Computed values

| formula | symmetry | case | functional | result |
|---|---|---|---|---|
| CrMo2TiN4 | Cm, No. 8 | O-for-N substitution (O_N) (next to 3 Cr and 3 Ti), on 1 of 16 sublattice sites | r2SCAN | density of states within about 0.4 eV of the Fermi level 0.371 states/eV per atom; spin polarisation near the Fermi level -4.55 %; net spin moment of the cell 0.379 μB; largest spin moment on one atom 2.359 μB |
| ZnSr4 | I4/mmm, No. 139 | neutral interstitial O atom (O_i), periodic cell with 25 atoms | r²SCAN+rVV10 | density of states within about 0.4 eV of the Fermi level 0.979 states/eV per atom |